r2SCAN meta-GGA run on BiRhZr (110) in F-43m, BiRhZr-terminated, with BiRhZr beneath, from the bulk band edges finished: ionization potential = 4.15 eV
HSE06 hybrid DFT run on Mg3Nb2O8 (20-1) in C2/m, O-terminated, with Nb beneath, from the bulk band edges finished: ionization potential = 9.92 eV
r²SCAN+U run on Fe7O24P6 (010) in P-1, terminated by O (out of FeO3), with FeO2 (out of FeO3) and P beneath, from the bulk band edges finished: ionization potential = 6.06 eV
HSE06 hybrid DFT run on Cd5ZnO6 in C2/m, (10-1) surface, ending in O over Cd5ZnO4, from the bulk band edges finished: ionization potential = 5.44 eV
HSE06 hybrid DFT run on paralstonite barium calcium carbonate (11-22), O-terminated, with 2 O, O, O and CaC beneath, from the bulk band edges finished: ionization potential = 6.89 eV
HSE06 hybrid DFT run on cubic lutetia (110), O-terminated, with LuO beneath, from the bulk band edges finished: ionization potential = 6.10 eV
HSE06 hybrid DFT run on Cu2Ga2S3Te (001) in C2, S-terminated, with Ga beneath, from the bulk band edges finished: ionization potential = 6.01 eV
HSE06 hybrid DFT run on ScAsS in Pnma, (001) surface, ending in Sc over S, from the bulk band edges finished: ionization potential = 6.16 eV
r2SCAN meta-GGA run on Cu2Li2O6Te (001) in C2/m, terminated by a half-occupied layer of Li, with 2 O, pattern: 2 of 2 that end so beneath, from the bulk band edges finished: ionization potential = 4.32 eV
HSE06 hybrid DFT run on Sr2Zn2As3 in C2/m, (111) surface, ending in Sr over Zn, from the bulk band edges finished: ionization potential = 3.04 eV
HSE06 hybrid DFT run on LiCa2C3H (110) in P4/mbm, Ca-terminated, with C beneath, from the bulk band edges finished: ionization potential = 3.16 eV
r²SCAN+rVV10 run on GeSnTe2 (001) in Pnma, Sn-terminated, with Te beneath, from the bulk band edges finished: ionization potential = 4.50 eV